{"compound": "Na3LiSr2O4", "space_group": "Cm", "system": "+2% biaxial strain in the (100) plane, other dimensions held", "method": "MACE-MPA-0+D3(BJ) (machine-learned potential)", "ΔE vs. the undeformed cell [meV atom⁻¹]": 5.580, "⟨σ_∥⟩ (tension positive) [GPa]": 2.958}
{"compound": "WCo3Al2", "space_group": "P4/mmm", "system": "(001) in-plane biaxial strain of +1.5%, no out-of-plane cell relaxation", "method": "PET-OMat-S (machine-learned potential)", "ΔE vs. the undeformed cell [meV atom⁻¹]": 7.679, "⟨σ_∥⟩ (tension positive) [GPa]": 6.535}
{"compound": "Ba2AuP", "space_group": "Fm-3m", "system": "+1.5% isotropic strain within the (111) plane", "method": "PBEsol+D3", "ΔE vs. the undeformed cell [meV atom⁻¹]": 3.249, "⟨σ_∥⟩ (tension positive) [GPa]": 1.191}
{"compound": "Sn2As2Te5", "space_group": "P-3m1", "system": "+1% isotropic strain within the (0001) plane", "method": "rVV10", "ΔE vs. the undeformed cell [meV atom⁻¹]": 1.327, "⟨σ_∥⟩ (tension positive) [GPa]": 0.674}
{"compound": "BSiPN4", "space_group": "R3", "system": "+4.5% isotropic strain within the (10-10) plane", "method": "r2SCAN meta-GGA", "ΔE vs. the undeformed cell [meV atom⁻¹]": 67.94, "⟨σ_∥⟩ (tension positive) [GPa]": 19.50}
{"compound": "MoSnO4", "space_group": "P213", "system": "-1.5% biaxial strain in the (001) plane", "method": "DFT (PBEsol)", "ΔE vs. the undeformed cell [meV atom⁻¹]": 1.181, "⟨σ_∥⟩ (tension positive) [GPa]": -0.841}
{"compound": "B20 CoSi", "space_group": "P213", "system": "-1.2% uniaxial strain along [110]", "method": "PET-OMat-S (machine-learned potential)", "ΔE vs. the undeformed cell [meV atom⁻¹]": 1.478, "axial stress under uniaxial loading (tensile positive) [GPa]": -3.717}
{"compound": "Ga5Al3TeSe7", "space_group": "P3m1", "system": "-1.5% isotropic strain within the (0001) plane", "method": "r²SCAN+D3(BJ)", "ΔE vs. the undeformed cell [meV atom⁻¹]": 4.423, "⟨σ_∥⟩ (tension positive) [GPa]": -1.911}
{"compound": "TiNbMoAl", "space_group": "P4mm", "system": "shear strain of +1.8% between the [001] and [110] directions", "method": "SevenNet-0 (machine-learned potential)", "ΔE vs. the undeformed cell [meV atom⁻¹]": 0.731, "tangential stress [GPa]": 0.791}
{"compound": "titania(B)", "system": "+1.5% [001] uniaxial strain", "method": "rigid-ion Morse (force field)", "remark": "doubtful: it relaxed to a cell whose proportions differ from the given one's by over 8%", "ΔE vs. the undeformed cell [meV atom⁻¹]": 0.637, "axial stress under uniaxial loading (tensile positive) [GPa]": 0.977}
{"compound": "ordered Si0.5Ge0.5", "space_group": "P63mc", "system": "+1% isotropic strain within the (10-10) plane", "method": "PET-MAD-S 1.6 (machine-learned potential)", "ΔE vs. the undeformed cell [meV atom⁻¹]": 2.406, "⟨σ_∥⟩ (tension positive) [GPa]": 1.708}
{"compound": "B19 TiAu", "space_group": "Pmma", "system": "-3% isotropic strain within the (100) plane", "method": "EAM (force field)", "ΔE vs. the undeformed cell [meV atom⁻¹]": 21.08, "⟨σ_∥⟩ (tension positive) [GPa]": -6.890}
{"compound": "Pt3TeS5", "space_group": "Cm", "system": "-1.5% uniaxial strain along [010]", "method": "r²SCAN+D3(BJ)", "ΔE vs. the undeformed cell [meV atom⁻¹]": 1.924, "axial stress under uniaxial loading (tensile positive) [GPa]": -2.109}
{"compound": "Ga3AlP2Sb2", "space_group": "R3m", "system": "+1.2% [11-20] uniaxial strain", "method": "CAM-B3LYP+SOC", "ΔE vs. the undeformed cell [meV atom⁻¹]": 1.352, "axial stress under uniaxial loading (tensile positive) [GPa]": 1.455}
{"compound": "rock-salt indium(III) nitride", "system": "+1% [111] uniaxial strain", "method": "PET-OMAD-S (machine-learned potential)", "ΔE vs. the undeformed cell [meV atom⁻¹]": 1.140, "axial stress under uniaxial loading (tensile positive) [GPa]": 2.903}
{"compound": "ordered In0.25Ga0.75P", "space_group": "P3m1", "system": "-1.2% isotropic strain within the (10-10) plane", "method": "PET-OMat-S (machine-learned potential)", "ΔE vs. the undeformed cell [meV atom⁻¹]": 3.012, "⟨σ_∥⟩ (tension positive) [GPa]": -1.843}
{"compound": "Ti2ZrNi4Sb4", "space_group": "I-42m", "system": "shear strain of +3% between the [100] and [001] directions", "method": "r2SCAN meta-GGA", "ΔE vs. the undeformed cell [meV atom⁻¹]": 3.499, "tangential stress [GPa]": 1.976}
{"compound": "sodium yttrium oxide", "space_group": "P63/mmc", "system": "[11-20] axis strained by +2%, remaining dimensions unchanged", "method": "PET-OMat-S (machine-learned potential)", "ΔE vs. the undeformed cell [meV atom⁻¹]": 3.566, "axial stress under uniaxial loading (tensile positive) [GPa]": 3.904}
{"compound": "Rb2TeS2", "space_group": "Cmc21", "system": "+2% isotropic strain within the (001) plane", "method": "DFT (PBEsol)", "ΔE vs. the undeformed cell [meV atom⁻¹]": 3.204, "⟨σ_∥⟩ (tension positive) [GPa]": 0.802}
{"compound": "MgSnBr6", "space_group": "R-3", "system": "+3% isotropic strain within the (0001) plane", "method": "r²SCAN+D3(BJ)", "ΔE vs. the undeformed cell [meV atom⁻¹]": 6.348, "⟨σ_∥⟩ (tension positive) [GPa]": 1.100}
{"compound": "bismuthinite (Bi2S3)", "space_group": "Pnma", "system": "-2.4% uniaxial strain along [001]", "method": "PET-OMat-S+D3(BJ) (machine-learned potential)", "ΔE vs. the undeformed cell [meV atom⁻¹]": 2.535, "axial stress under uniaxial loading (tensile positive) [GPa]": -1.394}
{"compound": "K2SrSnS4", "space_group": "I-42m", "system": "-3% isotropic strain within the (001) plane", "method": "DFT (PBEsol)", "ΔE vs. the undeformed cell [meV atom⁻¹]": 8.205, "⟨σ_∥⟩ (tension positive) [GPa]": -1.805}
{"compound": "strontium indium oxide", "space_group": "Pnma", "system": "-2% isotropic strain within the (010) plane", "method": "PET-MAD-S 1.6+D3(BJ) (machine-learned potential)", "ΔE vs. the undeformed cell [meV atom⁻¹]": 8.806, "⟨σ_∥⟩ (tension positive) [GPa]": -5.399}
{"compound": "w-boron monoarsenide", "system": "-3% [0001] uniaxial strain", "method": "CHGNet 0.3.0 (machine-learned potential)", "ΔE vs. the undeformed cell [meV atom⁻¹]": 6.330, "axial stress under uniaxial loading (tensile positive) [GPa]": -4.795}
{"compound": "NaCl-type cadmium(II) selenide", "system": "-1% isotropic strain within the (001) plane", "method": "PET-MAD-S 1.6 (machine-learned potential)", "ΔE vs. the undeformed cell [meV atom⁻¹]": 1.830, "⟨σ_∥⟩ (tension positive) [GPa]": -1.307}
{"compound": "LiHSe", "space_group": "Cc", "system": "-1.6% uniaxial strain along [001]", "method": "optB88-vdW", "ΔE vs. the undeformed cell [meV atom⁻¹]": 0.380, "axial stress under uniaxial loading (tensile positive) [GPa]": -0.403}
{"compound": "AlB3N4", "space_group": "P-43m", "system": "-1% uniaxial strain along [110]", "method": "GFN1-xTB (tight binding)", "ΔE vs. the undeformed cell [meV atom⁻¹]": 1.086, "axial stress under uniaxial loading (tensile positive) [GPa]": -4.847}
{"compound": "Li2H6PtO6", "space_group": "P-3", "system": "-0.75% biaxial strain in the (0001) plane", "method": "MACE-MPA-0+D3(BJ) (machine-learned potential)", "ΔE vs. the undeformed cell [meV atom⁻¹]": 0.294, "⟨σ_∥⟩ (tension positive) [GPa]": -0.863}
{"compound": "beta-cristobalite SiO2", "space_group": "I-42d", "system": "+1.5% biaxial strain in the (110) plane", "method": "non-SCC DFTB (tight binding)", "ΔE vs. the undeformed cell [meV atom⁻¹]": 2.006, "⟨σ_∥⟩ (tension positive) [GPa]": 1.493}
{"compound": "CdSiBi2", "space_group": "I-42d", "system": "-1% [100] uniaxial strain", "method": "PET-OMat-S (machine-learned potential)", "ΔE vs. the undeformed cell [meV atom⁻¹]": 0.205, "axial stress under uniaxial loading (tensile positive) [GPa]": -0.220}
{"compound": "GeSi5N8", "space_group": "F-43m", "system": "+1.6% uniaxial strain along [111]", "method": "PET-OMat-S (machine-learned potential)", "ΔE vs. the undeformed cell [meV atom⁻¹]": 4.414, "axial stress under uniaxial loading (tensile positive) [GPa]": 10.20}
{"compound": "Zn5S3SeTe", "space_group": "R3m", "system": "+1.5% isotropic strain within the (10-10) plane", "method": "DFT (PBEsol)", "ΔE vs. the undeformed cell [meV atom⁻¹]": 3.618, "⟨σ_∥⟩ (tension positive) [GPa]": 1.763}